Q: What does r²SCAN give for V_O + N near the interface of a-SiO<sub>2</sub> on a-InGaZnO<sub>4</sub> (2.2 Å into the amorphous InGaZnO4 from interface 2) (remark: one site in one model; a metastable level in HSE06; the glass itself may hold the carrier; includes a wider rearrangement of the stack; an unsure charge correction; the same calculation in HSE06 missed its lab check)?
A: The +2/+1 CTL referenced to the VBM of amorphous InGaZnO<sub>4</sub> is 0.94 eV and the +1/0 CTL referenced to the VBM of amorphous InGaZnO<sub>4</sub> is 0.30 eV.

Q: What does TASK give for O_i point defect near the interface of a-HfO<sub>2</sub> on a-InGaZnO<sub>4</sub> (0.8 Å into the amorphous HfO2 from interface 2, bonded to 1 Hf + 1 In + 1 O at charge 0, bonded to 3 Hf + 1 In at charge -2) (remark: one site in one model; a metastable level in HSE06; the same calculation in HSE06 missed its lab check)?
A: The 0/-1 CTL referenced to the VBM of amorphous InGaZnO<sub>4</sub> is 1.29 eV.